DFT results

HSE12s gives tetrabromogermane (GeBr4) (C2/c) (under 8 GPa) a calculated energy band gap of 3.75 eV.
mTASK gives C2H6Cd (P21/c) a calculated energy band gap of 6.24 eV.
HSE06+D3(BJ) gives BiFS (P63mc) (lattice parameters set to BiSeF values) a calculated energy band gap of 2.33 eV.
HISS predicts that AlMo8NiTi2 (P-1) (under 3 GPa) has a calculated energy band gap of 0.00 eV.